1. Ru2AlGe (space group Pmma, orthorhombic): DFT-r2SCAN unscreened free-carrier plasma energy ħω_p 6.21 eV, lowest principal unscreened plasma frequency 5.60 eV, lowest plasmon frequency 1.69 eV, transparency window width above the plasmon energy 0.00 eV, solar absorptance of an opaque sample 43 %, VLT (10 nm film) 40 %
2. Au6In5 (space group Cmmm, orthorhombic): DFT-r2SCAN unscreened free-carrier plasma energy ħω_p 6.27 eV, lowest principal unscreened plasma frequency 5.34 eV, lowest plasmon frequency 10.36 eV, quasi-static Q_LSPR (−ε1/ε2) at 633 nm 1.6, solar absorptance of an opaque sample 18 %, VLT (10 nm film) 22 %
3. Zr4PtZn (space group I422, tetragonal): DFT-r2SCAN unscreened free-carrier plasma energy ħω_p 3.15 eV, lowest principal unscreened plasma frequency 2.61 eV, lowest plasmon frequency 15.92 eV, quasi-static Q_LSPR (−ε1/ε2) at 633 nm 0.45, solar absorptance of an opaque sample 35 %, VLT (10 nm film) 26 %
4. Sc3Zn2In3 (space group P-62m): DFT-r2SCAN unscreened free-carrier plasma energy ħω_p 3.60 eV, lowest principal unscreened plasma frequency 3.27 eV, lowest plasmon frequency 13.08 eV, quasi-static Q_LSPR (−ε1/ε2) at 633 nm 0.07, solar absorptance of an opaque sample 43 %, VLT (10 nm film) 26 %
5. LuNiSi2 (space group Cmcm, orthorhombic): DFT-r2SCAN unscreened free-carrier plasma energy ħω_p 4.94 eV, lowest principal unscreened plasma frequency 4.02 eV, lowest plasmon frequency 17.93 eV, solar absorptance of an opaque sample 45 %, VLT (10 nm film) 26 %, energy width ΔE of the hyperbolic window 0.00 eV
6. Sc2NiCu3 (space group R-3m): DFT-r2SCAN unscreened free-carrier plasma energy ħω_p 4.59 eV, lowest principal unscreened plasma frequency 3.59 eV, lowest plasmon frequency 12.97 eV, quasi-static Q_LSPR (−ε1/ε2) at 633 nm 0.33, solar absorptance of an opaque sample 37 %, VLT (10 nm film) 28 %
7. Mg3InGa12 (space group P4/mmm, tetragonal): DFT-r2SCAN unscreened free-carrier plasma energy ħω_p 8.53 eV, lowest principal unscreened plasma frequency 7.81 eV, lowest plasmon frequency 13.41 eV, quasi-static Q_LSPR (−ε1/ε2) at 633 nm 2.4, solar absorptance of an opaque sample 10 %, VLT (10 nm film) 10 %
8. Mg5RhCu4 (space group P4/mmm, tetragonal): DFT-r2SCAN unscreened free-carrier plasma energy ħω_p 6.51 eV, lowest principal unscreened plasma frequency 5.53 eV, lowest plasmon frequency 14.13 eV, quasi-static Q_LSPR (−ε1/ε2) at 633 nm 1.3, solar absorptance of an opaque sample 21 %, VLT (10 nm film) 27 %